* K2BrCl [Cmmm]: DD-r2SCANH computed band-gap energy 8.20 eV
* Mg5Au3 [No. 65]: rev-vdW-DF2 computed band-gap energy 0.00 eV
* MgCd2Zn5S8 [No. 156]: AK13 computed band-gap energy 3.28 eV
* ordered Hf0.5Zr0.5Se2 [No. 12]: r2SCAN+rVV10 computed band-gap energy 0.67 eV